DFT results

crystal	space group	system	theory	result
Co₃Ge₂SiTi₃	#189	(0001) in-plane biaxial strain of -0.5%	DFT (PBE)	net magnetization 0.06 μ_B/atom
Ba₂O₆PbZr	#123	-	DFT (PBE)	average volume per atom 15.7 Å^3/atom
NiRuSi₄	#166	at p = 6 GPa	SCAN	D(E) averaged from about 0.2 eV below to about 0.2 eV above EF 0.309 states/eV per atom
AuMnSb	#129	-	DFT (PBEsol)	E_form 0.13 eV per atom